Compound; Symmetry; System; Method; Result
PtLaAs; #187; -; r2SCAN+rVV10; magnetic moment 0.00 Bohr magnetons per atom
K3O(N3); P4/mbm; compare: mixture; PBE; "PBE-optimized volume 21.98 Å3/atom; formation energy (DFT-PBE) -0.498 eV atom⁻¹"
Zn2Cd15Ba2; #166; -; r²SCAN; volume 23.7 Å3/atom
Fe2La2N5; #123; -; r²SCAN; formation energy from the elements -0.61 eV atom⁻¹